Crystal  Symmetry  System  Method  Remark  Total spin moment per cell [Bohr magnetons]  Maximum spin magnetic moment on a single atom [Bohr magnetons]
KYOS  Pmm2  neutral Y-on-K antisite defect (YK), 32-atom supercell  GGA-PBEsol  doubtful  1.926  0.355
Cs3La3Si2I4  Cc  Hf replacing La (HfLa) (site 1 of 3), sublattice concentration 1/6  GGA-PBEsol  -  1  0.172